First-principles data

Compound & Symmetry & System & experiment & Method & Result \\
\hline
LiNbO3-type ZnTiO3 & R3c & (11-20) surface, 10.3 Å film & - & GGA-PBE & ionization energy 6.84 eV \\
PbBr₂ & Cmce, no. 64 & isolated sheet, 3 layers & bulk PbBr2 (Pnma): band gap = 4.23 eV (from exciton spectrum) & HSE06@PBE & computed band gap 3.42 eV \\
InGa₂SbBi₂ & P3m1, no. 156 & neutral Bi_In center, 24-atom cell, from the pure elements & - & MACE-MPA-0 (machine-learned potential) & formation energy 0.83 eV \\
α-MoTe₂ & - & isolated sheet, 2 layers & - & DFT-LDA & mean electron effective mass 0.53 m_e \\